[TPSS] orthorhombic Mg₃SeTe₂ in Imm2, #44: heat of formation = -1.05 eV atom⁻¹
[SCAN] monoclinic K₄NiPdAs₄ in C2/m, #12 (remark: doubtful: it includes the strain energy of another functional's geometry): heat of formation = -0.58 eV atom⁻¹